Computed values

[HSE06 hybrid DFT] Si dangling bond (backed by three O) with added NH2 near the interface of SiO2 on Si0.75Ge0.25(110) strained to Si, z = 4.3 Å into amorphous SiO2, with z = 0 at interface 2 (remark: one site in one model; shallow levels aren't counted; a lower structure may be missing): stable charge across the gap of Si0.75Ge0.25 = 0.00 e